Computed values

Formula & Symmetry & Method & Result \\
\hline
BiCrGeO6 & P42nm & r²SCAN+U & bulk modulus 204 GPa \\
Mo6Co7 mu phase & - & DFT-r2SCAN & elastic constant C11 347 GPa; elastic constant C12 215 GPa; elastic constant C13 150 GPa; elastic constant C33 399 GPa; elastic constant C44 84.4 GPa; elastic constant C14 0.5 GPa \\